Computed values

Task: estimate the DFT-PBEsol result for rhombohedral Pb<sub>4</sub>S<sub>4</sub>SeSn<sub>4</sub>Te<sub>3</sub> (space group #160).
Answer: ΔH<sub>mix</sub> relative to PbSnSSe (R3m) and PbSnSTe (R3m) 6.875 meV/atom